Crystal, Space group, Case, Method, Remark, Rigid ΔW_sep per Co atom (doped minus pure crystal) [eV], Rigid-block cohesive strength estimated at the separation of maximum traction in r2SCAN [GPa], "Relative change in maximum cleavage stress with respect to the pristine crystal, estimated at the separation where the r²SCAN traction peaks [%]"
aluminum, #225, "decohesion at a (111) layer of cobalt atoms substituting for aluminum, 3.63 Co per nm² or 1 per 4 primitive cells of the plane, neutral cell, cut between atomic planes 2.30 Å apart", RPBE on rescaled r2SCAN geometries, not checked against measurements; may be of another magnetic state, 0.58, 13.5, 24.7